Calculated properties

compound; case; functional; remark; result
fluorine in-diffusion at Mo(100); 1.3 F atoms/nm², from its most stable site on the surface to that up to 2.15 Å deep; RPBE on rescaled rev-vdW-DF2 geometries; not checked against measurements; overall energy barrier without zero-point correction 5.79 eV
outdiffusion of atomic oxygen at the aluminum/ruthenium-terminated RuAl(110) surface; 1.3 O atoms/nm², from its most stable site up to 2.15 Å deep to that on the surface; r²SCAN+rVV10 on rescaled rev-vdW-DF2 geometries; "not checked against measurements; the slab may have a lower magnetic state"; overall energy barrier without zero-point correction 0.03 eV
hydroxylated monoclinic ZrO2(001), with 7.5 bridging OH per nm²; etch step *Zr + *OH + HF(g) + NH3(g) → *Zr-F + H2O(g) + NH3(g) (HF turning OH into H2O, with NH3 as the proton's relay), 1.07 nm² cell; RPBE//r²SCAN+rVV10; "not checked against measurements; a better way to the gas may need less; a higher saddle may lie on the way; a lower path may exist; the saddle covers only a later part of the step"; ΔE_overall (maximum of later-state minus earlier-state energy, incl. desorption) 0.82 eV
α-cristobalite SiO₂(101) slab terminated with Cl at an areal density of 4.9 nm⁻²; etch step (*O)3SiCl + HF(g) + NH3(g) → (*O)2SiClF + *OH + NH3(g) (HF breaking the Si-O back bond, with NH3 as the proton's relay), 1.63 nm² cell; r²SCAN+rVV10; "this method missed its lab check on barriers; a better way to the gas may need less"; ΔE_overall (maximum of later-state minus earlier-state energy, incl. desorption) 1.15 eV
β-Si₃N₄(0001) with 6.0 surface NH₂ and 6.0 surface NH species per square nanometre; reaction N-H* + Sb(NMe2)3 → N-Sb(NMe2)2* + HNMe2 (first ligand exchange), 1.50 nm² cell; ωB97M-V//r²SCAN+rVV10 with a CCSD(T) cluster correction; "r2SCAN+rVV10 missed its lab check on barriers; includes a rearrangement after desorption"; ΔE‡_overall, largest rise from any state to a subsequent one, desorption step included 1.02 eV
hydroxylated anatase TiO2(001), with 4.7 terminal OH per nm²; etch step *Ti + *OH + HCl(g) → *Ti-Cl + H2O(g) (HCl turning OH into H2O), 1.28 nm² cell; rev-vdW-DF2//r²SCAN+rVV10; "not checked against measurements; a better way to the gas may need less"; max_(i<j) (E_j − E_i) along the reaction path, including desorption 1.63 eV
inward diffusion of N at the Si-terminated hexagonal MoSi2(10-11) surface; the most weakly bound atom of an adsorbed layer of 5.6 N atoms/nm² (4 per cell), with the others left on the surface, from its most stable site up to 2.15 Å deep to that 2.15 to 4.3 Å deep; rev-vdW-DF2; "not checked against measurements; the layer reconstructs the surface, and other reconstructions may be lower; metastable, as a structure with another adatom moved lies lower; a lower route may have been missed"; "overall energy barrier without zero-point correction 2.17 eV; ZPE-corrected barrier minus uncorrected barrier -0.03 eV; frequency prefactor evaluated at 300 °C 7.6e+12 s⁻¹"
ZnF₂ (110); ligand transfer F* + GeCl4 → Cl* + GeFCl3, which hands Cl to a top Zn atom (originally bonded to 5 F), 1.65 nm² cell; ωB97M-V//r²SCAN+rVV10; "r2SCAN+rVV10 missed its lab check on barriers; a more strongly bound state lies off this path"; max_(i<j) (E_j − E_i) along the reaction path, including desorption 0.78 eV
outward diffusion of C at the Sc-terminated ScSi(010) surface; axes c < a < b, 1.7 C atoms/nm², from its most stable site 2.15 to 4.3 Å deep to that up to 2.15 Å deep; r²SCAN+rVV10 on rescaled rev-vdW-DF2 geometries; "not checked against measurements; run without spin, though it may be magnetic"; overall energy barrier without zero-point correction 1.63 eV
2×1-reconstructed Si(100) with each dimer atom terminated by one H; "reaction Si-H* + Fe(iPr-amd)2 → Si-Fe(iPr-amd)* + HiPr-amd (ligand exchange on a hydrogen-ended surface; iPr-amd = N,N'-diisopropylacetamidinato), 1.18 nm² cell"; RPBE//r²SCAN+rVV10; not checked against measurements; ΔE‡_overall, largest rise from any state to a subsequent one, desorption step included 2.77 eV
fluorinated α-Al2O3(0001), with 15.3 F per nm²; ligand transfer F* + Al(C2H5)3 → C2H5* + AlF(C2H5)2, which hands C2H5 to a top Al atom (originally bonded to 3 O and 3 F), 1.37 nm² cell; RPBE//r²SCAN+rVV10; "r2SCAN+rVV10 missed its lab check on barriers; a surface atom is also pulled from its site; the product has a lower form"; max_(i<j) (E_j − E_i) along the reaction path, including desorption 2.23 eV
monoclinic HfO₂(001) hydroxylated to 7.6 bridging OH/nm²; reaction O-H* + SiH(NMe2)3 → O-SiH(NMe2)2* + HNMe2 (first ligand exchange), 1.06 nm² cell; HSE06-D3(BJ)//r²SCAN+rVV10; "r2SCAN+rVV10 missed its lab check on barriers; the path ends above the lowest product, and the step's own rise may be far lower"; effective activation barrier E_eff (maximum height of any state above any preceding state, desorption included) 1.27 eV
Si₀.₅Ge₀.₅(100) 2×1 with a single F bonded to each dimer atom; "etch step (*Si)SiF3 + F(g) → *Si• + SiF4(g) (F• breaking the last Si-Si back bond; once the site has reacted with 2 F2), at a site where one Si atom starts bonded to F at 1.56, F at 1.58, F at 1.59, Si at 2.34 Å, 1.22 nm² cell"; RPBE//r²SCAN+rVV10; "r2SCAN+rVV10 missed its lab check on barriers; its electronic state is in doubt; no saddle was found; one random arrangement of the alloy; semilocal DFT tends to lower or remove radicals' barriers"; max_(i<j) (E_j − E_i) along the reaction path, including desorption 0.00 eV
N diffusion toward the bulk at the (0001) face of Co in its ferromagnetic state; the most weakly bound atom of an adsorbed layer of 4.2 N atoms/nm² (2 per cell), with the others left on the surface, from its most stable site on the surface to that up to 2.15 Å deep; RPBE on rescaled rev-vdW-DF2 geometries; "not checked against measurements; a lower route may have been missed"; overall energy barrier without zero-point correction 1.39 eV
OH-terminated amorphous InGaZnO₄ (6.9 OH/nm²); reaction O-H* + Ta(NMe2)5 → O-Ta(NMe2)4* + HNMe2 (first ligand exchange), 1.16 nm² cell; RPBE//r²SCAN+rVV10; "r2SCAN+rVV10 missed its lab check on barriers; a barrierless path may exist; one patch of a glass that a learned potential made; other bonds change too; the saddle may be that of another motion"; ΔE‡_overall, largest rise from any state to a subsequent one, desorption step included 1.11 eV
amorphous HfF₄; ligand transfer F* + TiCl4 → Cl* + TiFCl3, which hands Cl to a top Hf atom (originally bonded to 6 F), 1.39 nm² cell; rev-vdW-DF2//r²SCAN+rVV10; "r2SCAN+rVV10 missed its lab check on barriers; a higher saddle may lie on the way; a lower path may exist; a more strongly bound state lies off this path; one site of one small amorphous model"; max_(i<j) (E_j − E_i) along the reaction path, including desorption 0.59 eV
in-diffusion of F at Ru/Si-terminated CsCl-structured RuSi(110); the most weakly bound atom of an adsorbed layer of 5.5 F atoms/nm² (4 per cell), with the others left on the surface, from its most stable site on the surface to that 2.15 to 4.3 Å deep; BEEF-vdW on rescaled rev-vdW-DF2 geometries; "not checked against measurements; metastable, as a structure with another adatom moved lies lower; a lower route may have been missed; a lower minimum on the outer side makes the barrier from there higher; the saddle leads to a state with a displaced host atom; the saddle leads to a state with another adatom moved"; overall energy barrier without zero-point correction 4.88 eV
inward S diffusion at stepped Rh(211); 1.4 S atoms/nm², from its most stable site on the surface to that up to 2.15 Å deep; rev-vdW-DF2; "not checked against measurements; the saddle leads to a state with a displaced host atom"; overall energy barrier without zero-point correction 2.92 eV
inward diffusion of O at the TiN(100) surface; 1.4 O atoms/nm², from its most stable site on the surface to that up to 2.15 Å deep; r²SCAN+rVV10 on rescaled rev-vdW-DF2 geometries; not checked against measurements; overall energy barrier without zero-point correction 3.58 eV
LaF3(0001); ligand transfer F* + BCl3 → Cl* + BFCl2, which hands Cl to a top La atom (originally bonded to 9 F), 1.33 nm² cell; ωB97M-V//r²SCAN+rVV10; "r2SCAN+rVV10 missed its lab check on barriers; a more strongly bound state lies off this path"; max_(i<j) (E_j − E_i) along the reaction path, including desorption 0.57 eV
outward hopping of atomic S at the Cu(100) facet; 1.7 S atoms/nm², from its most stable site 2.15 to 4.3 Å deep to that on the surface; BEEF-vdW on rescaled rev-vdW-DF2 geometries; "not checked against measurements; the saddle leads to a state with a displaced host atom"; overall energy barrier without zero-point correction 0.08 eV
out-diffusion of N at Si-terminated MnP-structured RhSi(011); axes b < a < c, the most weakly bound atom of an adsorbed layer of 5.1 N atoms/nm² (4 per cell), with the others left on the surface, from its most stable site up to 2.15 Å deep to that on the surface; r²SCAN+rVV10 on rescaled rev-vdW-DF2 geometries; "not checked against measurements; the saddle leads to a state with another adatom moved"; overall energy barrier without zero-point correction 1.16 eV
fluorinated wurtzite ZnO(10-10), with 11.9 F per nm²; ligand transfer F* + Zn(acac)2 → acac* + ZnF(acac), which hands acac to a top Zn atom (originally bonded to 4 F and 1 O), 1.34 nm² cell; rev-vdW-DF2//r²SCAN+rVV10; "r2SCAN+rVV10 missed its lab check on barriers; a higher saddle may lie on the way; a lower path may exist; a more strongly bound state lies off this path; the saddle may be that of another motion; the surface is metastable, as it has a lower form"; max_(i<j) (E_j − E_i) along the reaction path, including desorption 1.46 eV
hydroxylated β-Ga₂O₃ substrate, (010) face, OH site density 5.8 nm^-2 (terminal) and 5.8 nm^-2 (bridging); reaction O-H* + SnMe(NMe2)3 → O-SnMe(NMe2)2* + HNMe2 (first ligand exchange), 1.37 nm² cell; rev-vdW-DF2//r²SCAN+rVV10; "r2SCAN+rVV10 missed its lab check on barriers; a barrierless path may exist; the path ends above the lowest product, and the step's own rise may be far lower"; ΔE‡_overall, largest rise from any state to a subsequent one, desorption step included 0.89 eV